Relaxed structures from a DFT study of the reaction N-Ga(NMe2)2* + NH3 → N-Ga(NH2)(NMe2)* + HNMe2 (co-reactant's ligand exchange; following N-H* + Ga(NMe2)3 → N-Ga(NMe2)2* + HNMe2; the grafted Ga is bonded to one NH and one NH2 of the surface) on GaN(10-10), with one NH2 on each top Ga and one H on each top N

They can include metastable forms, forms that only their symmetry keeps from distorting, and reference structures, such as a clean host or a free molecule. Many lattices were held, and may come from another functional. Learned potentials proposed many of the starting structures, and made any amorphous part.

A slab (2 C, 49 Ga, 43 H and 62 N atoms), relaxed in r2SCAN+rVV10 with the first 72 atoms held:
156
Lattice="10.8451 0 0 -4.9375 9.0948 0 0 0 32.5" pbc="T T F"
H 2.153 0.94 6
H 4.947 2.454 6.001
H 7.739 3.969 6
H -0.313 5.485 6.001
H 2.476 7.002 6
H 5.27 8.517 6.001
H 4.32 0.944 6.148
H 7.113 2.458 6.148
H -0.94 3.975 6.149
H 1.854 5.49 6.149
H 4.644 7.007 6.148
H -3.407 8.523 6.148
N 1.445 0.383 6.471
N 4.237 1.899 6.471
N 7.03 3.414 6.471
N -1.023 4.93 6.472
N 1.769 6.446 6.472
N 4.561 7.962 6.471
H 8.385 1.216 7.479
H 0.332 2.733 7.479
H 3.125 4.248 7.479
H 5.918 5.764 7.479
H -2.136 7.279 7.479
H 0.656 8.796 7.479
Ga 1.394 0.711 8.309
Ga 4.186 2.227 8.309
Ga 6.978 3.742 8.309
Ga -1.074 5.258 8.31
Ga 1.718 6.775 8.31
Ga 4.51 8.29 8.309
N 8.537 0.934 8.448
N 0.484 2.45 8.448
N 3.276 3.966 8.448
N 6.068 5.481 8.448
N -1.985 6.997 8.448
N 0.807 8.513 8.448
Ga 6.809 0.778 9.312
N 3.084 0.95 9.274
Ga -1.244 2.294 9.312
N 5.876 2.466 9.274
Ga 1.548 3.81 9.312
N 8.668 3.982 9.274
Ga 4.341 5.326 9.312
N 0.615 5.498 9.275
Ga -3.712 6.842 9.312
N 3.407 7.013 9.274
Ga -0.92 8.357 9.312
N 6.199 8.529 9.274
N 7.122 0.198 11.128
Ga 2.79 1.514 11.105
N -0.93 1.714 11.127
Ga 5.582 3.03 11.106
N 1.862 3.23 11.127
Ga 8.374 4.546 11.106
N 4.654 4.746 11.127
Ga 0.321 6.062 11.106
N -3.399 6.261 11.127
Ga 3.113 7.577 11.106
N -0.607 7.777 11.128
Ga 5.905 9.093 11.105
Ga 5.421 0.001 12.048
N 1.697 0.198 12.031
Ga 8.213 1.517 12.047
N 4.49 1.714 12.031
Ga 0.16 3.033 12.048
N 7.282 3.229 12.032
Ga 2.952 4.549 12.048
N -0.771 4.745 12.031
Ga 5.744 6.064 12.048
N 2.021 6.261 12.031
Ga -2.309 7.58 12.048
N 4.813 7.777 12.031
Ga 1.393 0.757 13.865
N 8.518 0.954 13.882
Ga 4.187 2.276 13.865
N 0.46 2.47 13.879
Ga 6.985 3.789 13.866
N 3.255 3.988 13.879
Ga -1.071 5.304 13.871
N 6.052 5.502 13.879
Ga 1.718 6.822 13.87
N -2.007 7.015 13.88
Ga 4.513 8.337 13.868
N 0.788 8.534 13.882
Ga 6.824 0.751 14.808
N 3.097 0.951 14.783
Ga 9.608 2.27 14.817
N 5.894 2.467 14.784
Ga 1.549 3.792 14.799
N -2.162 3.989 14.799
Ga 4.351 5.307 14.8
N 0.625 5.51 14.805
Ga 7.141 6.818 14.812
N 3.42 7.021 14.793
Ga -0.914 8.329 14.8
N -4.632 8.534 14.796
Ga -0.009 0.016 16.618
Ga 2.771 1.537 16.595
N 9.898 1.706 16.646
Ga 5.587 3.063 16.597
N 1.841 3.224 16.621
Ga 8.367 4.56 16.625
N 4.656 4.752 16.628
Ga 0.325 6.079 16.641
N 7.441 6.261 16.647
Ga 3.112 7.575 16.624
N -0.615 7.776 16.643
N 7.114 0.181 16.65
Ga 5.41 0.003 17.545
N 1.721 0.176 17.498
N 4.498 1.714 17.465
N 7.301 3.198 17.495
N -0.753 4.719 17.512
N 2.047 6.223 17.506
N 4.835 7.755 17.506
Ga 8.217 1.463 17.641
Ga 0.167 2.988 17.606
Ga 2.967 4.493 17.582
Ga 5.754 6.026 17.617
Ga -2.304 7.546 17.61
H 1.535 0.569 18.43
H 4.329 2.103 18.402
H 7.109 3.569 18.434
H 4.641 8.139 18.439
H -0.918 5.074 18.46
H 2.032 6.493 18.511
N 0.511 2.301 19.334
N 3.305 3.802 19.309
N 6.094 5.352 19.348
N 8.473 0.869 19.398
N -1.942 6.939 19.371
N 0.584 8.715 19.445
H 2.606 3.098 19.546
H -0.227 1.648 19.6
H 5.364 4.701 19.64
H -2.581 6.182 19.613
H 0.125 7.817 19.623
H 4.964 0.31 19.95
H 8.671 1.676 19.988
H 3.216 4.532 20.011
H 0.553 3.001 20.07
H 6.181 6.049 20.08
H -2.09 7.651 20.082
H 3.851 6.84 20.29
N 2.845 6.994 20.296
Ga 2.381 8.851 20.382
H 2.507 6.515 21.128
N 6.752 0.457 22.036
H 8.022 2.129 22.05
H 0.567 7.9 22.408
C 7.589 1.399 22.742
C 1.215 8.603 22.947
H 8.424 0.927 23.298
H 7 1.967 23.48
H 1.953 8.002 23.515
H 5.524 0.017 23.695

A slab (2 C, 49 Ga, 43 H and 62 N atoms), relaxed in r2SCAN+rVV10 with the first 72 atoms held:
156
Lattice="10.8451 0 0 -4.9375 9.0948 0 0 0 32.5" pbc="T T F"
H 2.153 0.94 6
H 4.947 2.454 6.001
H 7.739 3.969 6
H -0.313 5.485 6.001
H 2.476 7.002 6
H 5.27 8.517 6.001
H 4.32 0.944 6.148
H 7.113 2.458 6.148
H -0.94 3.975 6.149
H 1.854 5.49 6.149
H 4.644 7.007 6.148
H -3.407 8.523 6.148
N 1.445 0.383 6.471
N 4.237 1.899 6.471
N 7.03 3.414 6.471
N -1.023 4.93 6.472
N 1.769 6.446 6.472
N 4.561 7.962 6.471
H 8.385 1.216 7.479
H 0.332 2.733 7.479
H 3.125 4.248 7.479
H 5.918 5.764 7.479
H -2.136 7.279 7.479
H 0.656 8.796 7.479
Ga 1.394 0.711 8.309
Ga 4.186 2.227 8.309
Ga 6.978 3.742 8.309
Ga -1.074 5.258 8.31
Ga 1.718 6.775 8.31
Ga 4.51 8.29 8.309
N 8.537 0.934 8.448
N 0.484 2.45 8.448
N 3.276 3.966 8.448
N 6.068 5.481 8.448
N -1.985 6.997 8.448
N 0.807 8.513 8.448
Ga 6.809 0.778 9.312
N 3.084 0.95 9.274
Ga -1.244 2.294 9.312
N 5.876 2.466 9.274
Ga 1.548 3.81 9.312
N 8.668 3.982 9.274
Ga 4.341 5.326 9.312
N 0.615 5.498 9.275
Ga -3.712 6.842 9.312
N 3.407 7.013 9.274
Ga -0.92 8.357 9.312
N 6.199 8.529 9.274
N 7.122 0.198 11.128
Ga 2.79 1.514 11.105
N -0.93 1.714 11.127
Ga 5.582 3.03 11.106
N 1.862 3.23 11.127
Ga 8.374 4.546 11.106
N 4.654 4.746 11.127
Ga 0.321 6.062 11.106
N -3.399 6.261 11.127
Ga 3.113 7.577 11.106
N -0.607 7.777 11.128
Ga 5.905 9.093 11.105
Ga 5.421 0.001 12.048
N 1.697 0.198 12.031
Ga 8.213 1.517 12.047
N 4.49 1.714 12.031
Ga 0.16 3.033 12.048
N 7.282 3.229 12.032
Ga 2.952 4.549 12.048
N -0.771 4.745 12.031
Ga 5.744 6.064 12.048
N 2.021 6.261 12.031
Ga -2.309 7.58 12.048
N 4.813 7.777 12.031
Ga 1.392 0.757 13.865
N 8.518 0.954 13.882
Ga 4.187 2.276 13.865
N 0.459 2.47 13.879
Ga 6.986 3.789 13.866
N 3.255 3.988 13.88
Ga -1.071 5.305 13.871
N 6.052 5.503 13.879
Ga 1.717 6.822 13.87
N -2.007 7.015 13.881
Ga 4.512 8.337 13.868
N 0.787 8.534 13.882
Ga 6.823 0.751 14.807
N 3.096 0.951 14.783
Ga 9.607 2.271 14.817
N 5.893 2.467 14.783
Ga 1.548 3.792 14.8
N -2.163 3.99 14.8
Ga 4.35 5.308 14.801
N 0.625 5.51 14.806
Ga 7.14 6.818 14.814
N 3.419 7.021 14.795
Ga -0.915 8.329 14.801
N -4.633 8.534 14.797
Ga 10.834 0.017 16.62
N 7.112 0.18 16.65
Ga 2.768 1.538 16.594
N 9.898 1.707 16.645
Ga 5.586 3.065 16.594
N 1.839 3.225 16.623
Ga 8.366 4.561 16.627
N 4.654 4.754 16.63
Ga 0.325 6.078 16.642
N 7.44 6.262 16.649
Ga 3.112 7.574 16.627
N -0.617 7.776 16.644
Ga 5.408 0.005 17.541
N 1.72 0.178 17.499
N 4.496 1.717 17.461
N 7.299 3.198 17.493
N -0.754 4.72 17.515
N 2.046 6.225 17.51
N 4.834 7.757 17.51
Ga 8.216 1.463 17.64
Ga 0.165 2.987 17.609
Ga 2.966 4.495 17.584
Ga 5.752 6.027 17.621
Ga -2.306 7.547 17.612
H 1.533 0.572 18.43
H 4.327 2.108 18.397
H 7.107 3.57 18.432
H 4.638 8.141 18.443
H -0.919 5.074 18.462
H 2.029 6.499 18.515
N 0.508 2.296 19.336
N 3.302 3.803 19.314
N 6.089 5.345 19.349
N 8.472 0.876 19.396
N -1.95 6.948 19.376
H 2.597 3.103 19.547
N 0.554 8.749 19.453
H -0.237 1.646 19.596
H 5.355 4.697 19.634
H -2.581 6.183 19.616
H 0.114 7.841 19.634
H 4.879 0.333 19.906
H 8.645 1.696 19.977
H 3.211 4.533 20.016
H 0.546 2.994 20.074
H 6.174 6.038 20.087
H -2.116 7.661 20.083
H 3.8 6.881 20.314
N 2.793 7.03 20.297
Ga 2.351 8.889 20.395
H 2.447 6.567 21.136
H 7.202 2.621 22.044
N 6.892 0.493 22.101
H 4.93 1.374 22.075
H 8.659 1.617 22.247
H 0.059 8.697 22.273
C 5.513 0.537 22.521
C 7.596 1.69 22.503
H 5.437 0.662 23.612
H 7.538 1.829 23.594

A slab (2 C, 49 Ga, 43 H and 62 N atoms), relaxed in r2SCAN+rVV10 with the first 72 atoms held:
156
Lattice="10.8451 0 0 -4.9375 9.0948 0 0 0 32.5" pbc="T T F"
H 2.153 0.94 6
H 4.947 2.454 6.001
H 7.739 3.969 6
H -0.313 5.485 6.001
H 2.476 7.002 6
H 5.27 8.517 6.001
H 4.32 0.944 6.148
H 7.113 2.458 6.148
H -0.94 3.975 6.149
H 1.854 5.49 6.149
H 4.644 7.007 6.148
H -3.407 8.523 6.148
N 1.445 0.383 6.471
N 4.237 1.899 6.471
N 7.03 3.414 6.471
N -1.023 4.93 6.472
N 1.769 6.446 6.472
N 4.561 7.962 6.471
H 8.385 1.216 7.479
H 0.332 2.733 7.479
H 3.125 4.248 7.479
H 5.918 5.764 7.479
H -2.136 7.279 7.479
H 0.656 8.796 7.479
Ga 1.394 0.711 8.309
Ga 4.186 2.227 8.309
Ga 6.978 3.742 8.309
Ga -1.074 5.258 8.31
Ga 1.718 6.775 8.31
Ga 4.51 8.29 8.309
N 8.537 0.934 8.448
N 0.484 2.45 8.448
N 3.276 3.966 8.448
N 6.068 5.481 8.448
N -1.985 6.997 8.448
N 0.807 8.513 8.448
Ga 6.809 0.778 9.312
N 3.084 0.95 9.274
Ga -1.244 2.294 9.312
N 5.876 2.466 9.274
Ga 1.548 3.81 9.312
N 8.668 3.982 9.274
Ga 4.341 5.326 9.312
N 0.615 5.498 9.275
Ga -3.712 6.842 9.312
N 3.407 7.013 9.274
Ga -0.92 8.357 9.312
N 6.199 8.529 9.274
N 7.122 0.198 11.128
Ga 2.79 1.514 11.105
N -0.93 1.714 11.127
Ga 5.582 3.03 11.106
N 1.862 3.23 11.127
Ga 8.374 4.546 11.106
N 4.654 4.746 11.127
Ga 0.321 6.062 11.106
N -3.399 6.261 11.127
Ga 3.113 7.577 11.106
N -0.607 7.777 11.128
Ga 5.905 9.093 11.105
Ga 5.421 0.001 12.048
N 1.697 0.198 12.031
Ga 8.213 1.517 12.047
N 4.49 1.714 12.031
Ga 0.16 3.033 12.048
N 7.282 3.229 12.032
Ga 2.952 4.549 12.048
N -0.771 4.745 12.031
Ga 5.744 6.064 12.048
N 2.021 6.261 12.031
Ga -2.309 7.58 12.048
N 4.813 7.777 12.031
Ga 1.391 0.756 13.865
N 8.518 0.954 13.882
Ga 4.187 2.276 13.865
N 0.459 2.469 13.879
Ga 6.985 3.789 13.866
N 3.255 3.988 13.88
Ga -1.072 5.304 13.871
N 6.052 5.502 13.88
Ga 1.717 6.822 13.87
N -2.008 7.015 13.881
Ga 4.512 8.336 13.869
N 0.787 8.534 13.881
Ga 6.823 0.751 14.808
N 3.096 0.951 14.783
Ga 9.607 2.27 14.818
N 5.893 2.467 14.785
Ga 1.549 3.791 14.799
N -2.163 3.989 14.8
Ga 4.351 5.307 14.802
N 0.625 5.51 14.806
Ga 7.139 6.817 14.816
N 3.419 7.021 14.796
Ga -0.916 8.329 14.8
N -4.633 8.533 14.798
Ga 10.834 0.016 16.621
N 7.111 0.18 16.649
Ga 2.769 1.538 16.595
N 9.898 1.706 16.647
Ga 5.585 3.065 16.598
N 1.84 3.226 16.623
Ga 8.366 4.56 16.626
N 4.653 4.753 16.631
Ga 0.323 6.078 16.641
N 7.438 6.26 16.649
Ga 3.113 7.575 16.628
N -0.619 7.774 16.641
Ga 5.406 0.004 17.538
N 1.72 0.177 17.5
N 4.496 1.716 17.464
N 7.299 3.198 17.495
N -0.754 4.719 17.514
N 2.045 6.227 17.514
N 4.834 7.754 17.511
Ga 8.215 1.462 17.641
Ga 0.165 2.988 17.609
Ga 2.965 4.494 17.586
Ga 5.751 6.026 17.623
Ga -2.306 7.545 17.612
H 1.537 0.569 18.432
H 4.326 2.103 18.402
H 7.109 3.571 18.434
H 4.632 8.142 18.442
H -0.922 5.078 18.46
H 2.02 6.501 18.514
N 0.515 2.306 19.338
N 3.301 3.808 19.316
N 8.469 0.845 19.383
N 6.09 5.341 19.351
N -1.948 6.922 19.367
N 0.557 8.729 19.441
H -0.209 1.635 19.598
H 2.594 3.112 19.555
H 5.356 4.689 19.631
H -2.6 6.173 19.605
H 0.127 7.817 19.621
H 4.886 0.306 19.909
H 8.717 1.622 19.995
H 3.22 4.54 20.018
H 0.53 3.005 20.076
H 6.162 6.036 20.088
H -2.075 7.627 20.089
N 2.793 7.027 20.383
Ga 2.357 8.879 20.405
H 3.793 6.862 20.475
H 6.687 2.501 21.106
H 2.361 6.528 21.156
H 5.15 1.865 21.733
C 6.245 1.917 21.922
N 6.879 0.623 22.034
H 6.364 2.504 22.847
H 0.251 8.755 22.939
C 1.339 8.931 23.083
H 1.826 7.954 23.162
H 6.381 0.331 24.061

A slab (2 C, 49 Ga, 43 H and 62 N atoms), relaxed in r2SCAN+rVV10 with the first 72 atoms held:
156
Lattice="10.8451 0 0 -4.9375 9.0948 0 0 0 32.5" pbc="T T F"
H 2.153 0.94 6
H 4.947 2.454 6.001
H 7.739 3.969 6
H -0.313 5.485 6.001
H 2.476 7.002 6
H 5.27 8.517 6.001
H 4.32 0.944 6.148
H 7.113 2.458 6.148
H -0.94 3.975 6.149
H 1.854 5.49 6.149
H 4.644 7.007 6.148
H -3.407 8.523 6.148
N 1.445 0.383 6.471
N 4.237 1.899 6.471
N 7.03 3.414 6.471
N -1.023 4.93 6.472
N 1.769 6.446 6.472
N 4.561 7.962 6.471
H 8.385 1.216 7.479
H 0.332 2.733 7.479
H 3.125 4.248 7.479
H 5.918 5.764 7.479
H -2.136 7.279 7.479
H 0.656 8.796 7.479
Ga 1.394 0.711 8.309
Ga 4.186 2.227 8.309
Ga 6.978 3.742 8.309
Ga -1.074 5.258 8.31
Ga 1.718 6.775 8.31
Ga 4.51 8.29 8.309
N 8.537 0.934 8.448
N 0.484 2.45 8.448
N 3.276 3.966 8.448
N 6.068 5.481 8.448
N -1.985 6.997 8.448
N 0.807 8.513 8.448
Ga 6.809 0.778 9.312
N 3.084 0.95 9.274
Ga -1.244 2.294 9.312
N 5.876 2.466 9.274
Ga 1.548 3.81 9.312
N 8.668 3.982 9.274
Ga 4.341 5.326 9.312
N 0.615 5.498 9.275
Ga -3.712 6.842 9.312
N 3.407 7.013 9.274
Ga -0.92 8.357 9.312
N 6.199 8.529 9.274
N 7.122 0.198 11.128
Ga 2.79 1.514 11.105
N -0.93 1.714 11.127
Ga 5.582 3.03 11.106
N 1.862 3.23 11.127
Ga 8.374 4.546 11.106
N 4.654 4.746 11.127
Ga 0.321 6.062 11.106
N -3.399 6.261 11.127
Ga 3.113 7.577 11.106
N -0.607 7.777 11.128
Ga 5.905 9.093 11.105
Ga 5.421 0.001 12.048
N 1.697 0.198 12.031
Ga 8.213 1.517 12.047
N 4.49 1.714 12.031
Ga 0.16 3.033 12.048
N 7.282 3.229 12.032
Ga 2.952 4.549 12.048
N -0.771 4.745 12.031
Ga 5.744 6.064 12.048
N 2.021 6.261 12.031
Ga -2.309 7.58 12.048
N 4.813 7.777 12.031
Ga 1.392 0.758 13.868
N 8.519 0.956 13.88
Ga 4.182 2.275 13.866
N 0.462 2.472 13.883
Ga 6.979 3.791 13.866
N 3.257 3.99 13.883
Ga -1.074 5.304 13.865
N 6.048 5.505 13.883
Ga 1.717 6.822 13.868
N -2.007 7.018 13.878
Ga 4.511 8.337 13.868
N 0.788 8.536 13.882
Ga 6.82 0.759 14.805
N 3.091 0.958 14.796
Ga 9.607 2.273 14.813
N 5.885 2.471 14.787
Ga 1.557 3.786 14.812
N 8.679 3.988 14.793
Ga 4.35 5.303 14.813
N 0.626 5.501 14.79
Ga -3.704 6.823 14.81
N 3.419 7.019 14.796
Ga -0.918 8.337 14.802
N 6.207 8.537 14.801
Ga -0.007 0.021 16.625
N 7.129 0.205 16.642
Ga 2.775 1.53 16.623
N 9.906 1.715 16.647
Ga 5.57 3.044 16.606
N 1.862 3.233 16.643
Ga -2.48 4.571 16.613
Ga 0.302 6.075 16.61
N 7.44 6.27 16.641
Ga 3.107 7.599 16.615
N -0.62 7.774 16.627
N 4.652 4.746 16.651
N 1.712 0.174 17.513
N 4.508 1.677 17.477
N 7.286 3.215 17.481
N -0.762 4.719 17.496
N 2.033 6.232 17.489
N 4.826 7.755 17.512
Ga 8.228 1.495 17.618
Ga 0.178 3.001 17.616
Ga 2.969 4.515 17.619
Ga 5.763 6.029 17.614
Ga -2.295 7.547 17.618
Ga 0.503 9.041 17.579
H 1.488 0.545 18.447
H 7.095 3.591 18.416
H -0.934 5.104 18.434
H 1.833 6.588 18.428
H 4.397 1.957 18.454
H 4.617 8.088 18.458
N -1.902 6.897 19.346
N 8.47 1.032 19.443
N 0.522 2.366 19.356
N 3.108 4.013 19.431
N 6.181 5.473 19.375
N 0.721 8.576 19.388
H 9.473 1.05 19.639
H 1.399 2.804 19.662
H 3.956 3.513 19.696
H 5.551 4.747 19.706
H -2.636 6.257 19.652
H 0.26 7.713 19.663
H 1.689 8.578 19.699
H -0.186 2.699 20.004
H 3.034 4.8 20.069
H 6.115 6.229 20.053
H -1.827 7.623 20.053
H 5.373 1.346 20.316
N 5.739 2.286 20.51
Ga 7.584 2.095 20.661
H 5.321 2.601 21.381
H -0.624 1.96 21.933
N 8.419 3.04 21.978
H -0.422 3.702 22.21
H 6.757 4.29 22.268
C -1.068 2.832 22.421
H -2.527 5.085 22.496
C 7.77 4.141 22.652
H -1.026 2.656 23.508
H 7.705 3.977 23.74
